crystal, symmetry, system, functional, result
Ge4SPoTe2, Fmm2, -, DFT (r2SCAN), E_form -0.01 eV/atom
In3BP4, R-3m, at 6 GPa, SOGGA, atomic volume 16.4 Å^3/atom
KTlCdSnSe4, I222, -, revTPSS, E_form -0.69 eV/atom
Pt2NiPdSe8, P-1, -, rVV10, N(E) within ~0.4 eV of EF 0.405 states/eV per atom; isotropic shear modulus μ (Hill approximation) 27.51 GPa; Young's modulus (Voigt–Reuss–Hill average) 71.55 GPa; Poisson's ratio (Voigt–Reuss–Hill average) 0.300